First-principles data

one additional C atom incorporated in an amorphous Ta₄N matrix, in one cell, at the highest saddle of the easiest endless path, with nearby atoms Ta 2.03, Ta 2.04, Ta 2.25, Ta 2.26, Ta 2.28 Å away by r²SCAN (remark: a learned potential made the glass; no mode is imaginary here, as the unstable one also moves the host) -> lowest of the three C vibrational frequencies with host atoms fixed 209 cm⁻¹, middle of the three C normal-mode frequencies in a rigid host 477 cm⁻¹, ω_max of the three C vibrational modes in the frozen-host approximation 748 cm⁻¹